Computed values

| Compound | Space group | System | Method | Electron affinity [eV] |
|---|---|---|---|---|
| rhombohedral AgCF3O3S | R-3, No. 148 | (10-11) face, outermost layer F, subsurface AgO, from the bulk band edges | HSE06 | 2.89 |